m-HfO<sub>2</sub>, lead incorporated on the hafnium sublattice, μ<sub>tot</sub>(q = 0) = 0 μB, μ<sub>tot</sub>(q = -1) = 1 μB by r²SCAN (remark: one charge is never the lowest (negative U); the host also self-traps holes; such energies were too low in their lab check) -> vertical PL energy, valence band hole captured by the defect at q = -1 1.52 eV, E<sub>opt</sub> (vertical), hole photoionization to the valence band from charge 0 3.64 eV